Q: What does HSE06 give for orthorhombic GaAlB$_2$As$_4$ in No. 44?
A: The energy relative to the Amm2 order is 34.65 meV/atom.

Task: estimate the r2SCAN result for CdAs2 in I4122 (+1.6% biaxial strain in the (100) plane).
Answer: energy relative to the unstrained cell 2.130 meV/atom and mean in-plane stress, positive in tension 0.904 GPa

Task: estimate the RPA@r2SCAN result for orthorhombic SrZn$_2$O$_3$ in No. 71.
Answer: energy of formation -2.14 eV/atom

Q: What does r2SCAN give for rhombohedral Pb$_3$HgSnS$_5$ in No. 160 (remark: doubtful)?
A: The mean electron mass is 0.19 m_e.

Task: estimate the PBEsol result for tetragonal HfFeNi$_6$ in No. 123 (+1% axial strain in the [001] direction).
Answer: net moment 0.59 μB/atom

Task: estimate the rev-vdW-DF2 result for monoclinic InGeS$_3$ in No. 12 (pressurized to 1.5 GPa).
Answer: volume 21.9 Å³/atom

Task: estimate the PBEsol result for rhombohedral LaRhH$_6$ in No. 166.
Answer: hole mass (harmonic mean over directions) 0.392 m_e, shear modulus (Hill average) 47.49 GPa, Young's modulus (Hill average) 116.7 GPa, elastic constant C11 152.4 GPa and elastic constant C12 40.18 GPa

Q: What does SCAN give for L12 Cu$_3$Ag in No. 221 (remark: doubtful: it includes the strain energy of another functional's geometry)?
A: The energy of formation is 0.09 eV/atom.